First-principles data

* Al₆GaInP₈ (Cm, no. 8): HSE06 average distance from the P site to its 4 nearest neighbors 2.392 Å
* AuCa₂In₄Li (Amm2, no. 38): r²SCAN+SOC theoretical band gap 0.00 eV
* Cr₂N₃Ti₂ (I4/mmm, no. 139): PET-OMat-S (machine-learned potential) formation energy per atom -1.08 eV/atom
* Hg₄Mg₂SSe₅ (P3m1, no. 156), -3% biaxial strain in the (0001) plane, other dimensions held: r²SCAN strain energy 19.32 meV/atom, mean in-plane stress σ_∥ (positive = tensile) -3.874 GPa
* C₈H₄Cr₂O₈P₂ (Cmce, no. 64): rVV10 (remark: doubtful) directional harmonic mean hole mass ⟨1/m_h*⟩⁻¹ 5.386 mₑ
* C₁₄H₁₂F₁₂I₂N₂ (P1̄, no. 2), at 6 GPa: r²SCAN+D3(BJ) maximum first-shell I–neighbour separation r_max 2.148 Å, relative change in volume ΔV/V_0 -21.35 %
* Au₃PSe₄ (I4̄2m, no. 121): r²SCAN formation energy per atom 0.07 eV/atom
* Al₂Se₂Te (P1, no. 1): HSE06 formation energy per atom -0.84 eV/atom
* Cu2CrSe4 (Ama2): mBEEF (remark: doubtful: it includes the strain energy of another functional's geometry) energy relative to the I4̄2m ordering 109.3 meV/atom
* Sr3Ta2O8 (R-3m), +2% uniaxial strain along [1-100], other dimensions held: HSE06@PBE theoretical band gap 5.66 eV
* In5Ga3N8 (C2/m): r²SCAN mass density 8.136 g/cm³, mean NN distance 2.197 Å, length of lattice vector a 11.03 Å, unit cell dimension b 6.382 Å, unit cell dimension c 5.497 Å, lattice angle β of the conventional cell 109.2 deg
* CoPdPt₂ (P4/mmm, no. 123): AM05+SOC DOS near E_F (about ±0.2 eV) 1.459 states/eV per atom, largest on-site spin moment 1.899 μB, maximum absolute site-resolved orbital moment m_orb 0.118 μB
* Cd₃PbS₂Se₂ (P1, no. 1), Cm order with 54% unlike pairs: HSE06 theoretical band gap 1.91 eV
* Hf₃O₁₈Ti₃Y₄ (Cm, no. 8): PBEsol formation energy per atom -3.42 eV/atom
* BaY2FeO6 (R-3): MACE-MPA-0 (machine-learned potential) (remark: without LO-TO splitting) highest phonon wavenumber at q = 0 (without LO–TO splitting) 530 cm^-1
* HfSb₄Sr₂Zr (P2/m, no. 10): PET-MAD-S 1.6 (machine-learned potential) V/N 30.1 Å³ per atom
* MgHf3C (Pm-3m): r²SCAN (remark: doubtful: two programs disagree under PBEsol) V/N 18.4 Å³ per atom
* V5CuFe4 (P4/mmm): AM05 magnetic moment 0.09 μB per atom
* Mg₄SSe₂Te (I4̄2m, no. 121): r²SCAN theoretical band gap 3.09 eV
* Au₂BiIn₂ (P3m1, no. 156): PET-OMAD-S (machine-learned potential) frequency of the lowest Γ-point optical mode (negative values denote imaginary frequencies) 50.93 cm^-1
* CuZnO2 (P3m1), +2% uniaxial strain along [1-100]: PET-OMat-S (machine-learned potential) strain energy 1.555 meV/atom, axial stress under uniaxial loading (tensile positive) 1.958 GPa
* FeIn₃Ir₄ (P4/mmm, no. 123), -1.2% biaxial strain in the (001) plane: PBEsol theoretical band gap 0.00 eV
* MgS₂Sr (Pmmn, no. 59): PBEsol frequency of the lowest Γ-point optical mode (negative values denote imaginary frequencies) 64.49 cm^-1, ⟨ε_∞⟩ 5.050, direction-averaged n(0) 2.247
* Fe₃InMg₂ (R3̄m, no. 166): PBEsol G_H 48.40 GPa, Young's modulus (Voigt–Reuss–Hill average) 124.3 GPa, single-crystal elastic constant C11 156.1 GPa, single-crystal elastic constant C12 73.05 GPa, single-crystal elastic constant C13 59.95 GPa, single-crystal elastic constant C33 167.3 GPa